Q: What does HSE06 on r2SCAN geometries give for an O atom (bonded to 1 In and 2 Ga; 2.90 Å from the defect) at an O vacancy (charge 0; the missing O was bonded to 1 In and 2 Ga; nearest metals Ga at 1.8 Å, In at 1.8 Å, Ga at 2.6 Å, Ga at 3.3 Å and Ga at 3.3 Å) in amorphous oxide with a metal composition of In:Ga:Zn = 1:4:1 (remark: such values missed their lab check; a learned potential made the glass)?
A: The NQCC C_Q for ¹⁷O is 5.47 MHz.

Q: What does r2SCAN give for an O atom (bonded to 3 In; 2.81 Å from the defect) at an O vacancy (charge +2; the missing O was bonded to 4 In; nearest metals In at 2.2 Å, In at 2.4 Å, In at 2.6 Å, Ga at 2.7 Å and In at 2.8 Å) in amorphous oxide with a metal composition of In:Ga:Zn = 2:3:1 (remark: such values missed their lab check; a learned potential made the glass)?
A: The NQCC C_Q for ¹⁷O is 5.58 MHz and the EFG tensor asymmetry is 0.13.

Task: estimate the r2SCAN result for an O atom (bonded to 2 In and 1 Ga; 3.33 Å from the defect) at an O vacancy (charge 0; the missing O was bonded to 1 In and 2 Ga; nearest metals Ga at 1.4 Å, In at 1.9 Å, Ga at 2.2 Å, In at 3.6 Å and Ga at 3.7 Å) in amorphous InGaO_x (In/Ga = 1/1) (remark: such values missed their lab check; a learned potential made the glass).
Answer: NQCC C_Q for ¹⁷O 3.74 MHz and EFG tensor asymmetry 0.62

Task: estimate the r2SCAN result for an O atom (bonded to 3 Ga; 2.58 Å from the defect) at an O vacancy (charge +2; the missing O was bonded to 3 Ga; nearest metals Ga at 1.9 Å, Ga at 2.2 Å, Ga at 2.3 Å, Ga at 3.0 Å and Ga at 3.5 Å) in amorphous GaZnO_x (Ga/Zn = 5/1) (remark: such values missed their lab check; a learned potential made the glass).
Answer: NQCC C_Q for ¹⁷O 4.72 MHz and EFG tensor asymmetry 0.04